compound & space group & theory & computed band-gap energy [eV] \\
\hline
MgIn2SnO6 & R3 & rSCAN & 2.47 \\